Calculated properties

Ca(111) on AlF3(01−12) (rhombohedral trifluoride structure) / r2SCAN+rVV10 / metal–substrate distance: 1.01 angstrom
Pt(001) bonded to C(001) (diamond structure) / r2SCAN+rVV10 / metal–substrate distance: 1.87 angstrom